Simulation summary

amorphous InGaZnO4 of low density (5.24 g/cm³), Zn atom (bonded to 4 O at 1.96 to 2.05 Å), defect-free, quenched sample 8
functional: HSE06 on r2SCAN geometries
remark: such values missed their lab check; a learned potential made the glass; the sign means little, as η is near 1
zinc-67 quadrupolar coupling C_Q: -13.6 MHz